Formula, Space group, Theory, Result
PaRhSbH, P3m1, DFT-r2SCAN, energy above the convex hull 5 meV/atom; cohesive energy E_c 4.92 eV per atom; density ρ 10.95 g/cc; heat of formation with spin-orbit effects included -0.755 eV per atom
KTlNbCl6 (potassium thallium niobium chloride), P-31c, r2SCAN+rVV10, main component V_zz of the EFG tensor at K 1.14 ×10²¹ V/m²; η of the EFG at K 0.28; K quadrupolar coupling magnitude 1.67 MHz; highest NQR transition frequency for K 0.844 MHz; main component V_zz of the EFG tensor at Tl 7.34 ×10²¹ V/m²; η of the EFG at Tl 0.18
intermetallic Zr3Au4Zn2, C2/m, DFT-r2SCAN, mean Bader effective charge Q_B of Zr 1.44 e; mean Bader effective charge Q_B of Au -1.12 e; mean Bader effective charge Q_B of Zn 0.08 e
Ca2Cu(AsO4)2·2H2O, P2_1/c, DFT-r2SCAN, m_e* 16.00 m_0
Sr6YGa(BO3)6, R-3, DFT-r2SCAN, m_e* 0.55 m_0
ordered Sr1.5Ca0.5TcN3, P-3m1, DFT-r2SCAN, ab-plane effective electron mass 1.4 m_0; m_e* along c 1.5 m_0
NaTl2PS4, I-42m, r2SCAN+rVV10, main component V_zz of the EFG tensor at Na -1.29 ×10²¹ V/m²; η of the EFG at Na 0.00; Na quadrupolar coupling magnitude 3.25 MHz; highest NQR transition frequency for Na 1.62 MHz; main component V_zz of the EFG tensor at Tl -14.5 ×10²¹ V/m²; η of the EFG at Tl 0.16
Hf2TiZn3, P4/mmm, DFT-r2SCAN, reflectivity at 450 nm 53 %; reflectivity at 550 nm 54 %; reflectivity at 633 nm 57 %; reflectivity at 650 nm 58 %
intermetallic La6FeAl2, P-62m, DFT-r2SCAN, largest sphere-integrated spin magnetic moment 2.67 Bohr magnetons
K4PaO5 (potassium protactinium oxide), P-1, DFT-r2SCAN, mean Bader effective charge Q_B of K 0.83 e; mean Bader effective charge Q_B of Pa 2.86 e; mean Bader effective charge Q_B of O -1.23 e
LaFeNi, Imma, DFT-r2SCAN, mean Bader effective charge Q_B of La 1.06 e; mean Bader effective charge Q_B of Fe -0.28 e; mean Bader effective charge Q_B of Ni -0.78 e
AgAuTeS3, P2_1/m, DFT-r2SCAN, real part of the dielectric function at 633 nm 12; ε_2 at 633 nm 7.8
La2Si3 (lanthanum silicide), P-1, DFT-r2SCAN, mean Bader effective charge Q_B of La 1.40 e; mean Bader effective charge Q_B of Si -0.93 e
intermetallic Hf2Nb2Au, I4/mmm, DFT-r2SCAN, total DOS at the Fermi energy calculated with SOC 0.75 per eV per atom
SrPtRuO6, P312, DFT-r2SCAN, (ρλ)_max (worst transport axis) 115 ×10⁻¹⁶ Ω m²; current spin polarisation P 100 %
apatite calcium fluoride phosphate, -, DFT-r2SCAN, electron density-of-states effective mass 0.54 m_0; effective conduction band density of states (300 K) 1e+19 cm^-3; energy separation between the two lowest conduction bands 0.54 eV; effective hole mass 11 m_0; hole DOS effective mass 12 m_0; effective density of states for holes at room temperature 1e+21 cm^-3